DFT results

- monoclinic Ba4Bi2O (P21/m), V_{Bi}⁰ (11-fold site), 28-atom cell: r2SCAN+D3(BJ) net spin magnetisation per cell 1 Bohr magnetons, maximum atom-resolved spin moment 0.034 Bohr magnetons
- hexagonal ordered W0.5Mo0.5Ge (P-6m2), (11-20) facet, 6.3 Å film: HSE06 (remark: doubtful: it includes the strain energy of another functional's geometry) surface energy σ 2.36 J/m²
- RhPt5 (P4/mmm), Pd substituting for Pt (site 3 of 3), 1 in 45: SevenNet-0 (machine-learned potential) substitution energy E_sub 0.05 eV
- rhombohedral PtTe (R-3m), Zr_{Pt}, 1 in 14: TM (remark: doubtful: it includes the strain energy of another functional's geometry) substitution energy E_sub -0.70 eV
- cubic BeCd3Te4 (P-43m): r2SCAN-L mean atomic volume 31.8 Å³/atom
- triclinic ordered Hf0.75Ti0.25Se2 (P1): HSE06 avg. distance from Ti to its 7 NNs 2.655 Å
- trigonal Ti2Ni3Cu (P-3m1): PBEsol B0 184 GPa
- tetragonal MgRh2Si (P4/mmm), V_{Mg}⁰, 32-atom cell, from the pure elements: r2SCAN formation energy E_f 1.95 eV
- lithium niobate-type ZnGeO3, Sn_{Ge}, 1 in 8: LDA computed maximum gap around the Fermi energy 1.668 eV, computed HOMO-LUMO energy gap ΔEHL 1.668 eV
- Hf3ZrS2Se6, freestanding sheet: r2SCAN computed maximum gap around the Fermi energy 1.031 eV, computed HOMO-LUMO energy gap ΔEHL 1.031 eV
- Sr2SbBr (R-3m), Sn substituting for Sb, 1 in 7: PET-OMat-S (machine-learned potential) substitution energy E_sub 1.81 eV
- tetragonal MgC2 (P42/mnm), (110) facet, 8.3 Å film: HISS EA 3.08 eV
- orthorhombic Cu4In4Se7S (Imm2): PBEsol formation enthalpy -0.42 eV per atom
- cubic Fr2PdBr6 (Fm-3m), (111) facet, 18.6 Å film: BEEF-vdW (remark: doubtful: it includes the strain energy of another functional's geometry) surface energy σ 0.13 J/m²
- orthorhombic Cs2KLi3Se3O12 (Imm2): SCAN+rVV10 (remark: doubtful: it includes the strain energy of another functional's geometry) mixing energy relative to CsLiSeO4 and KLiSeO4 in the F-43m structure 0.110 meV/atom
- BaAu2 (I41/amd), (100) surface, 8.9 Å film: HSE12 electronic density of states near the Fermi level (within about 0.2 eV) 0.358 states/eV per atom
- orthorhombic ordered Ga0.875Al0.125Sb (Amm2), Ge_{Ga} (site 3 of 4), 1 in 14: HSE06 computed maximum gap around the Fermi energy 0.268 eV, computed HOMO-LUMO energy gap ΔEHL 0.000 eV
- Nb2AlC MAX phase (P63/mmc), Cr substituting for Nb, 1 in 16: HSE12s electronic density of states near the Fermi level (within about 0.4 eV) 0.292 states/eV per atom
- rhombohedral MgFe6Ge4 (R-3m), (0001) facet, 19.5 Å film: PBEsol+DMFT largest persistent d-electron local moment in the paramagnet 1.938 Bohr magnetons, largest instantaneous d-electron local moment 2.432 Bohr magnetons, quasiparticle mass enhancement factor m*/mb 4.062
- orthorhombic BaMg2Au (Cmcm), (001) facet, 16.8 Å film: r2SCAN electronic density of states near the Fermi level (within about 0.2 eV) 0.527 states/eV per atom
- tetragonal In2GeS (I-42d), (110) facet, 8.5 Å film: LDA EA 4.21 eV
- CeTeCl, (001) film, about 8 Å thick: HSE06 maximum atom-resolved spin moment 0.992 Bohr magnetons
- NbSi2C3 (Imm2), (100) surface, 9.4 Å film: HSE06 computed energy band gap 0.00 eV
- monoclinic Cd4HgS3Te2 (Cm): HSE06 mean atomic volume 29.1 Å³/atom
- monoclinic Ag2InGaS4 (C2/m): HSE06 computed energy band gap 1.88 eV
- rhombohedral In5N3As2 (R-3m), P_{N} (site 1 of 2), 16.7% P: PBEsol electronic density of states near the Fermi level (within about 0.4 eV) 0.291 states/eV per atom
- tetragonal TaPd (P4/nmm): CHGNet 0.3.0 (machine-learned potential) mean atomic volume 16.8 Å³/atom
- hexagonal Hf3Rh2In3 (P-62m), Ir_{Rh}, 1 in 6: GAM substitution energy E_sub 0.03 eV
- hexagonal V2RhC (P63/mmc), (11-20) facet, 7.1 Å film: PBEsol work function 4.11 eV
- CrHfCN (P3m1), neutral Hf vacancy (next to 6 N), 48-atom cell: r2SCAN+rVV10 electronic density of states near the Fermi level (within about 0.4 eV) 0.336 states/eV per atom, DOS spin polarization near EF 72.85 %, net spin magnetisation per cell 30.17 Bohr magnetons, maximum atom-resolved spin moment 2.482 Bohr magnetons
- ScMnAl (Imma): r2SCAN electronic density of states near the Fermi level (within about 0.4 eV) 0.975 states/eV per atom
- orthorhombic FeZnSnO4 (Imma), Pb_{Sn}, 1 in 4: PBEsol electronic density of states near the Fermi level (within about 0.4 eV) 0.292 states/eV per atom, DOS spin polarization near EF -89.95 %, net spin magnetisation per cell 18 Bohr magnetons, maximum atom-resolved spin moment 3.642 Bohr magnetons